tetragonal intermetallic SrInBi2 (P4/mmm)
functional: PET-MAD-S 1.6 (machine-learned potential)
E_f: -0.51 eV atom⁻¹

Ca2Al2Ga2SnGe (Cmm2), 2 + 2 superlattice
functional: DFT (r2SCAN)
DOS near EF (about ±0.4 eV): 0.401 states/eV per atom

trigonal strontium tin oxide (Sr6Sn2O) (P-3m1)
functional: WC
remark: doubtful: the average over energy may be far from the value at the Fermi level itself, and can even change the other way
DOS near EF (about ±0.4 eV): 0.330 states/eV per atom

tetragonal magnesium phosphide (MgP2) (I4_122)
functional: SG4
theoretical electronic band gap: 1.19 eV

hexagonal scandium cobalt boride (ScCo3B2) (P6/mmm)
functional: DFT (r2SCAN)
DOS near EF (about ±0.4 eV): 0.547 states/eV per atom

monoclinic HZO (Pm), 3/3 superlattice
functional: RS-DDH+SOC
theoretical electronic band gap: 5.65 eV

TaWRh4Ni2 (Amm2), 1 + 1 superlattice
functional: DFT (r2SCAN)
DOS near EF (about ±0.4 eV): 0.616 states/eV per atom

tetragonal CsNaZn2AsP (P4mm), 1/1 superlattice
functional: DFT-PBEsol
remark: doubtful
CBM effective mass: 0.13 m0

orthorhombic intermetallic Ta3FeNi (Cmmm), 1/1 superlattice
functional: DFT (LDA)
remark: doubtful: it includes the strain energy of another functional's geometry
E_f: -0.06 eV atom⁻¹

orthorhombic calcium aluminum tin germanide (Ca2Al4SnGe) (Cmmm)
functional: DFT (r2SCAN)
DOS near EF (about ±0.4 eV): 0.405 states/eV per atom

tetragonal silver scandium sulfide (AgScS2) (I-42d)
functional: PET-MAD-S 1.6 (machine-learned potential)
elastic tensor component C44: 9.80 GPa
maximum phonon frequency at Γ (simulation cell): 344.1 cm^-1
νH: 0.437
polycrystalline longitudinal sound velocity: 4.208 km s⁻¹
S-wave velocity of the polycrystalline material: 1.409 km s⁻¹
Debye temperature from elastic constants: 165.0 K

monoclinic intermetallic HfZrAl (C2/m), 2/2 superlattice
functional: DFT-PBEsol
E_f: -0.28 eV atom⁻¹

monoclinic intermetallic AlGa (C2/m), 2/2 superlattice
functional: DFT (r2SCAN)
DOS near EF (about ±0.4 eV): 0.348 states/eV per atom

monoclinic SrY2Se2S2 (P2), 2/2 superlattice
functional: WC
CBM effective mass: 0.43 m0

tetragonal CdSiN2 (I-42d)
functional: LAK
volume: 12.1 Å³/atom

RuPtCoNi2Al3 (R3m), 2 + 2 superlattice
functional: DFT-PBEsol
net spin moment: 0.23 μ_B/atom

orthorhombic rubidium oxide (RbO) (Cmce)
functional: DFT-PBEsol
volume: 21.6 Å³/atom

tetragonal Ga2SSe2 (I4_1md)
functional: DFT-PBEsol
CBM effective mass: 0.20 m0

cubic intermetallic Y2PdAg (Fm-3m)
functional: DFT (r2SCAN)
volume: 22.6 Å³/atom

orthorhombic hafnium zirconium titanium nitride (Hf4ZrTiN2) (Cmmm), 1/1 superlattice
functional: DFT (LDA)
DOS near EF (about ±0.4 eV): 0.586 states/eV per atom

rhombohedral Bi4TeSeS (R3m), 1/1 superlattice
functional: HSE06+D3(BJ)
volume: 29.1 Å³/atom

Na2TiCrSe4 (P2/m)
functional: DFT (r2SCAN)
average bond length from Na to its 6 closest atoms: 2.951 angstrom

orthorhombic intermetallic FePtMn2Ni4 (Amm2)
functional: DFT (r2SCAN)
theoretical electronic band gap: 0.00 eV

D03 Fe3Ga (Fm-3m)
functional: AM05
remark: doubtful: it includes the strain energy of another functional's geometry
E_f: -0.10 eV atom⁻¹